Calculated properties

Calculations on a (11-20)-oriented surface of trigonal SrZn<sub>2</sub>Sb<sub>2</sub> (P-3m1) (t<sub>film</sub> = 4.5 Å) with SevenNet-0 (machine-learned potential) yield a specific surface energy of 0.34 J/m2. Calculations on P on the O site in ferroelectric NaNO<sub>2</sub> (1 in every 16 substituted) with DFT (PBEsol) yield a substitution energy E<sub>sub</sub> of 3.78 eV. Calculations on the Cu1 Mg1 O3(0001) surface (#148) (slab thickness = 18.2 Å) with DFT (PBE) yield a specific surface energy of 0.70 J/m2. With PET-OMAD-S (machine-learned potential), we obtain for a (11-20)-oriented surface of rhombohedral MgCdZn<sub>2</sub>S<sub>4</sub> (R3m) (t<sub>film</sub> = 5.9 Å) a specific surface energy of 0.48 J/m2. With DFT (PBEsol), we obtain for a neutral Cd-on-Sn antisite in stannite Cu<sub>2</sub>CdSnSe<sub>4</sub> (I-42m) (32-atom cell, μ<sub>i</sub> = μ<sub>i</sub>(pure element)) an energy of formation of 0.42 eV. Calculations on SbI3F8 (P-1) with PBE+D3(BJ) (remark: doubtful) yield a mean atomic volume of 22.2 Å³/atom. Calculations on a (110)-oriented surface of CaF2-type AuIn<sub>2</sub> (t<sub>film</sub> = 11.8 Å) with r2SCAN meta-GGA yield a specific surface energy of 0.68 J/m2. With PET-OMat-S (machine-learned potential), we obtain for CeAl3 (Pm-3m) a mean atomic volume of 20.5 Å³/atom.